First-principles data

According to HSE06 on r2SCAN+rVV10 geometries, polar o-HfO2 with 6.25% of the cations replaced by Sc and 1.56% of the O sites left vacant as compensation (coherent with the (001) plane of the polar phase at -3% biaxial strain, in its own most stable orientation, one SQS supercell (Hf30Sc2O63)) (remark: not checked against measurements) has a calculated band gap (counting any defect levels) of 5.07 eV.
At the PBEsol on r2SCAN+rVV10 geometries level, a perovskite SrTiO3 supercell of 8 formula units with 1 Ti replaced by Ga and 1 H added interstitially (cell relaxed to zero stress, most favorable configuration found, in space group Pm, pseudocubic coordinate system with a ≤ b ≤ c) (remark: not checked against measurements; its symmetry isn't settled) shows a mean Born effective charge of H along a of 0.72 e, a mean Born effective charge of H along b of 0.82 e and a mean Born effective charge of H along c of 0.36 e.
According to PBE0-D3(BJ) on a saddle from the learned potential OrbMol-v2, the gas-phase oxidative addition TaHCp2 + H2 → TaH3Cp2 (remark: not checked against measurements; DFT didn't confirm this saddle; strong spin-orbit coupling is left out) has a transition-state electronic energy relative to the separated reactants (triplet path) of 254.4 kJ/mol.
At the RPBE level, F at the coincidence interface of Mo(110) with Si-terminated 3C-SiC(111) (one solute atom per 0.84 nm², matched at 6:5 surface cells, rotated by 19.5°, SiC strained by 2.3% and 0.2%) (remark: not checked against measurements; an idealized interface, with no sites tried inside the SiC) shows a segregation energy from a substitutional site in bulk Mo (negative if bound) (most stable site) of -2.45 eV.
At the r2SCAN-D4//rev-vdW-DF2 level, solid Ga(py)I3 (molecular crystal, SG P-1, 2 f.u./primitive cell) (remark: the same calculation in rev-vdW-DF2 missed its lab check on differences between like compounds) shows a static sublimation energy (no vibrations) of 109.7 kJ/mol, a sublimation enthalpy at 298 K of 104.5 kJ/mol and a D4 dispersion part of the static sublimation energy of 56.5 kJ/mol.
According to G0W0 from r2SCAN + r2SCAN+rVV10 relaxation energies, a tungsten interstitial defect in aluminum antimonide AlSb (remark: a lower state may be missing; spin-orbit coupling matters here, and is left out; less sure for a partly filled d or f shell; not converged with the cell's size; not checked against measurements) has a transition level above valence band (+1/0) of 0.69 eV.
At the HSE06 hybrid DFT level, wurtzite-type GaN doped with zinc on 8.33% of the cation sites and oxygen on 8.33% of the anion sites (zero external stress, random alloy modelled by one Ga44Zn4N44O4 SQS) (remark: not checked against measurements) shows a static permittivity perpendicular to c (at fixed strain) of 9.36 and a static permittivity along c (at fixed strain) of 10.42.
At the r2SCAN on r2SCAN+rVV10 geometries level, a C atom (bonded to 3 H and N; one of 4 alike) of intact adsorbed SiMe2(NMe2)2 on clean Si-Co-Si trilayer-terminated CoSi2(111) (adsorbed at an areal density of 0.91/nm²) (remark: the hole is probably overscreened in this small cell) shows a Bader charge of C (with the core hole, counting its charge) of -0.84 e and an adsorbate's gain of Bader electrons with the core hole (which overstates the charge transfer) of 0.41.
At the r2SCAN+rVV10//rev-vdW-DF2 level, *BH2Cl → *BH2 + *Cl over Co(0001) (remark: the same calculation in rev-vdW-DF2 missed its lab check) shows an activation barrier from the adsorbed reactant of 0.23 eV and an energy of the transition state relative to the gas-phase reactant of -1.97 eV.
At the r2SCAN + Boltzmann transport with a constant mean free path level, Hf2Pd intermetallic (Fd-3m, no. 227) (r2SCAN-relaxed structure) (remark: this method missed its lab check; it has a gap, or nearly one, in some functional, so may be no metal) shows an ordinary weak-field Hall coefficient at 295 K (negative if electron-like) of 4.58 ×10⁻¹⁰ m³/C.
According to r2SCAN ΔSCF on r2SCAN+rVV10 geometries, an O atom (bonded to C, and to 3 Mo of the surface) of intact adsorbed EtCOOH on bare Mo(110) (coverage 0.89 per nm²) (remark: its lab check passed, but had no case like this) has a core-level O 1s binding energy (from the Fermi level, calibrated to one measured line) of 531.76 eV.
According to one-shot HSE06 on r2SCAN+rVV10 orbitals and geometries, a freestanding HfO2 membrane with (100) faces and 8 cation layers, derived from the tetragonal P42/nmc polymorph (indices w.r.t. 3.6×3.6×5.2 Å cell, O swapped for 2 F on both sides, 1× per side per 37 Å²) (remark: not checked against measurements; it may have no barrier to the lower form; only metastable; the k-mesh can miss a band edge) has an electron affinity (from the bulk band edge, face with the higher vacuum level) of 3.64 eV and an electron affinity (from the bulk band edge, face with the lower vacuum level) of 3.01 eV.